First-principles data

Within r²SCAN on HSE06 geometries, Mg_B–V_N in h-boron nitride (at the measured lattice, charge +1, spin 1/2, about Cs symmetry, nucleus: N with 3 B at 1.46 to 1.49 Å, 2.5 Å from the atom with the most spin, mean of 2 alike) is found to have a ¹⁴N quadrupole coupling constant e²qQ/h of 0.76 MHz and an integrated spin magnetization in the atom's Voronoi volume of 0.008 electrons.